DFT results

| compound | space group | case | functional | result |
|---|---|---|---|---|
| CrVO4-type iron(III) phosphate | - | - | r²SCAN+SOC | orbital moment μL of Fe for b-axis magnetisation 0.015 μB; orbital contribution to the Fe magnetic moment with spins oriented along the c axis 0.017 μB |
| La6Au2S | P21/c | Mössbauer signal from 197Au nuclei | r2SCAN | quadrupole splitting ΔEQ of Au 2.62 mm/s; zz component of the Au electric-field-gradient tensor in its principal axis system 23.9 ×10²¹ V/m²; EFG asymmetry (Au) 0.45 |
| Mn4AuZnN2 | Amm2 | - | r2SCAN | EFG asymmetry (N) 0.02 |
| antimony(III) selenide (Sb2Se3) | C2/m | Gd_Sb, 4i site at (0.3, 0, 0.86), under the growth conditions most favorable for the defect | r²SCAN+rVV10 with HSE06 band edges | formation energy with the Fermi level at midgap 0.04 eV |